| compound | case | method | remark | result |
|---|---|---|---|---|
| gas-phase reaction Ru(PF3)5 → Ru(PF3)4 + PF3 | - | a collision-limit estimate on ωB97M-V//PBE0-D3(BJ) with Lindemann falloff | not checked against measurements | log k upper limit (base 10, k in s⁻¹) at 300 °C and 100 Pa N2 3.3 |
| aqueous-phase Si–H scission by NH2O⁻ in the Si(SiH3)3-H cluster model of Si | microsolvated by 3 extra waters, 1 mol/L etchant, associative route | r²SCAN-D4/SMD//B3LYP-D4 | this method missed its lab check | Gibbs energy change ΔG for forming the prereaction complex from the separated reactants at 25 °C 26.6 kJ/mol; G(TS1) − G(separated reactants) for Si–O formation at 25 °C 32.4 kJ/mol; free energy of the adduct intermediate relative to the isolated reactants at 25 °C 14.4 kJ/mol; ΔG(TS2, Si–H cleavage + H transfer) vs. separated reactants at 25 °C 70.1 kJ/mol; ΔG(separated reactants → product complex) at 25 °C -30.4 kJ/mol |